strained cells' stresses (r2SCAN+rVV10) gives rubidium potassium silver arsenide (RbK2Ag3As2) (space group R-3m) (temperature: 600, bands: hse06, carriers: holes, doping: 19) a longitudinal modulus used as AMSET input of 48 GPa.
G₀W₀@r2SCAN gives HfZrSeS5 (space group Pm) an onset energy of fast electron-initiated impact ionization (G0W0) of 5.98 eV, a one-shot GW band gap adopted for the impact-ionization rate calculation of 2.05 eV, an onset energy of fast impact ionization for holes (G0W0) of 4.5 eV and a hot-electron lifetime 15 eV above the conduction band edge (G0W0) of 0.59 fs.
r2SCAN+rVV10 gives ZnNb2SbTe3 (space group Pm) a mass density of 7.19 g/cc, an E_hull (compound itself excluded from the hull) of 110 meV atom⁻¹, a cohesion energy of 4.04 eV/atom and an electronic density of states at the Fermi level N(EF) of 0.33 per eV per atom.
r2SCAN+rVV10 gives HgZnS2 (space group P-4m2) a net spin moment of 0.0 μB per atom.
r2SCAN+DMFT at 600 K with a fixed double counting predicts that Gd2Co2Al intermetallic (space group Immm) has a relative change in resistivity for a tenfold reduction in the assumed scattering rate of 84 %.
r2SCAN+rVV10 predicts that Bi3TeS2 (space group P-3m1) has a mass density of 7.59 g/cc, an E_hull (compound itself excluded from the hull) of 25 meV atom⁻¹, a cohesion energy of 3.02 eV/atom and an electronic density of states at the Fermi level N(EF) of 0.075 per eV per atom.
r2SCAN, with independent particles gives holmium lead carbide (Ho4PbC3) (space group P63/mmc) an extinction coefficient k of the film at 193 nm of 1.19 and a refractive index n of the film at 193 nm of 1.62.
r2SCAN predicts that alpha-BeH2 (space group Ibam) has a max. principal κL (300 K, BTE, r2SCAN) of 18.28 W m⁻¹ K⁻¹.